DFT results

At the DFT (r2SCAN) level, GdOs2GeSi in I4mm, No. 107 shows a R at λ = 450 nm of 39 %, a R at λ = 550 nm of 40 %, a R at λ = 633 nm of 38 % and a R at λ = 650 nm of 38 %.
According to DFT (r2SCAN), Ca2MgAl in Fm-3m, No. 225 has a R at λ = 450 nm of 66 %, a R at λ = 550 nm of 63 %, a R at λ = 633 nm of 55 % and a R at λ = 650 nm of 55 %.
At the DFT (r2SCAN) level, BaSrAu10 in Pmmm, No. 47 shows a R at λ = 450 nm of 46 %, a R at λ = 550 nm of 58 %, a R at λ = 633 nm of 61 % and a R at λ = 650 nm of 61 %.
According to DFT (r2SCAN), BaMg6Ge2 in P4/mmm, No. 123 has a R at λ = 450 nm of 68 %, a R at λ = 550 nm of 64 %, a R at λ = 633 nm of 67 % and a R at λ = 650 nm of 66 %.
According to DFT (r2SCAN), La2Ir4AlSn3 in P-4m2, No. 115 has a R at λ = 450 nm of 48 %, a R at λ = 550 nm of 50 %, a R at λ = 633 nm of 49 % and a R at λ = 650 nm of 49 %.
At the DFT (r2SCAN) level, YCu2Zn4 in I4/mmm, No. 139 shows a R at λ = 450 nm of 53 %, a R at λ = 550 nm of 53 %, a R at λ = 633 nm of 57 % and a R at λ = 650 nm of 58 %.
At the DFT (r2SCAN) level, Sr3Ga4Ge2 in C2/m, No. 12 shows a R at λ = 450 nm of 44 %, a R at λ = 550 nm of 46 %, a R at λ = 633 nm of 42 % and a R at λ = 650 nm of 40 %.
According to DFT (r2SCAN), Sc4P2SeS in I-4m2, No. 119 has a R at λ = 450 nm of 29 %, a R at λ = 550 nm of 26 %, a R at λ = 633 nm of 21 % and a R at λ = 650 nm of 21 %.
At the DFT (r2SCAN) level, layered perovskite Sr2RuO4 in I4/mmm shows a R at λ = 450 nm of 18 %, a R at λ = 550 nm of 20 %, a R at λ = 633 nm of 14 % and a R at λ = 650 nm of 13 %.
At the DFT (r2SCAN) level, Ta2PdS5 in C2/m, No. 12 shows a R at λ = 450 nm of 32 %, a R at λ = 550 nm of 30 %, a R at λ = 633 nm of 29 % and a R at λ = 650 nm of 29 %.
At the DFT (r2SCAN) level, V6CoGa in Pm-3, No. 200 shows a R at λ = 450 nm of 62 %, a R at λ = 550 nm of 66 %, a R at λ = 633 nm of 67 % and a R at λ = 650 nm of 68 %.
According to DFT (r2SCAN), Mg2Tl in P-62m, No. 189 has a R at λ = 450 nm of 78 %, a R at λ = 550 nm of 77 %, a R at λ = 633 nm of 75 % and a R at λ = 650 nm of 75 %.
At the DFT (r2SCAN) level, ScAg2In in P6_3/mmc, No. 194 shows a R at λ = 450 nm of 48 %, a R at λ = 550 nm of 51 %, a R at λ = 633 nm of 50 % and a R at λ = 650 nm of 50 %.
At the r2SCAN+rVV10 level, ZrInSb in P4/nmm, No. 129 shows a R at λ = 450 nm of 60 %, a R at λ = 550 nm of 58 %, a R at λ = 633 nm of 64 % and a R at λ = 650 nm of 63 %.
At the DFT (r2SCAN) level, Ni2PtGe in Cmcm, No. 63 shows a R at λ = 450 nm of 47 %, a R at λ = 550 nm of 54 %, a R at λ = 633 nm of 58 % and a R at λ = 650 nm of 58 %.
According to DFT (r2SCAN), PtAlSi in F-43m, No. 216 has a R at λ = 450 nm of 23 %, a R at λ = 550 nm of 34 %, a R at λ = 633 nm of 77 % and a R at λ = 650 nm of 80 %.
According to DFT (r2SCAN), LaPd3PtB in P6/mmm has a R at λ = 450 nm of 53 %, a R at λ = 550 nm of 56 %, a R at λ = 633 nm of 56 % and a R at λ = 650 nm of 55 %.
According to DFT (r2SCAN), LaIrAuGe2 in P4/nmm, No. 129 has a R at λ = 450 nm of 41 %, a R at λ = 550 nm of 43 %, a R at λ = 633 nm of 50 % and a R at λ = 650 nm of 52 %.
According to DFT (r2SCAN), SrCuAs2 in P4/nmm, No. 129 has a R at λ = 450 nm of 33 %, a R at λ = 550 nm of 55 %, a R at λ = 633 nm of 67 % and a R at λ = 650 nm of 68 %.
According to r2SCAN+rVV10, Ta4SeS in P4mm has a R at λ = 450 nm of 44 %, a R at λ = 550 nm of 46 %, a R at λ = 633 nm of 56 % and a R at λ = 650 nm of 58 %.
At the DFT (r2SCAN) level, Ca2Pd7ZnP3 in I-4m2, No. 119 shows a R at λ = 450 nm of 49 %, a R at λ = 550 nm of 55 %, a R at λ = 633 nm of 48 % and a R at λ = 650 nm of 49 %.
At the DFT (r2SCAN) level, YbCo2Si2 in I4/mmm, No. 139 shows a R at λ = 450 nm of 41 %, a R at λ = 550 nm of 44 %, a R at λ = 633 nm of 54 % and a R at λ = 650 nm of 55 %.
According to DFT (r2SCAN), SrRh3Ge2 in P6/mmm, No. 191 has a R at λ = 450 nm of 48 %, a R at λ = 550 nm of 63 %, a R at λ = 633 nm of 63 % and a R at λ = 650 nm of 62 %.
At the DFT (r2SCAN) level, NiRh2ZnC in P4/mmm shows a R at λ = 450 nm of 51 %, a R at λ = 550 nm of 59 %, a R at λ = 633 nm of 60 % and a R at λ = 650 nm of 61 %.
According to DFT (r2SCAN), SrPd3Sn2 in P6/mmm has a R at λ = 450 nm of 49 %, a R at λ = 550 nm of 44 %, a R at λ = 633 nm of 55 % and a R at λ = 650 nm of 54 %.
At the r2SCAN+rVV10 level, Sr4Bi3 in I-43d, No. 220 shows a R at λ = 450 nm of 39 %, a R at λ = 550 nm of 35 %, a R at λ = 633 nm of 26 % and a R at λ = 650 nm of 24 %.
According to DFT (r2SCAN), SrAs2P in C2/m, No. 12 has a R at λ = 450 nm of 39 %, a R at λ = 550 nm of 38 %, a R at λ = 633 nm of 36 % and a R at λ = 650 nm of 36 %.
At the DFT (r2SCAN) level, Sc5RuRh4 in P4/mmm shows a R at λ = 450 nm of 33 %, a R at λ = 550 nm of 42 %, a R at λ = 633 nm of 57 % and a R at λ = 650 nm of 59 %.
At the DFT (r2SCAN) level, CaIr2Sb2 in P4/nmm shows a R at λ = 450 nm of 37 %, a R at λ = 550 nm of 46 %, a R at λ = 633 nm of 56 % and a R at λ = 650 nm of 56 %.
According to r2SCAN+rVV10, Ca2AgSb2 in C2/m, No. 12 has a R at λ = 450 nm of 42 %, a R at λ = 550 nm of 44 %, a R at λ = 633 nm of 46 % and a R at λ = 650 nm of 46 %.
At the DFT (r2SCAN) level, Sr2Pd4AuGa3 in P-4m2, No. 115 shows a R at λ = 450 nm of 49 %, a R at λ = 550 nm of 59 %, a R at λ = 633 nm of 66 % and a R at λ = 650 nm of 67 %.
At the DFT (r2SCAN) level, LaSc2Cu9 in P6_3/mmc, No. 194 shows a R at λ = 450 nm of 43 %, a R at λ = 550 nm of 55 %, a R at λ = 633 nm of 65 % and a R at λ = 650 nm of 67 %.